Calculated properties

LuPrO3 (Pnma) by r2SCAN shifted to the HSE06 gap → n(0) 2.01, electronic part of the relative permittivity (εel) 4.03, RI at 589 nm 2.04, zero-frequency electronic birefringence Δn(0) 0.058, Δn at 589 nm 0.063, Abbe number (νd) 43
Cs2KNaTe2 (Ibam) by r2SCAN+rVV10 shifted to the HSE06 gap → n(0) 2.02, electronic part of the relative permittivity (εel) 4.07, RI at 589 nm 2.15, zero-frequency electronic birefringence Δn(0) 0.028, Δn at 589 nm 0.035, Abbe number (νd) 9.6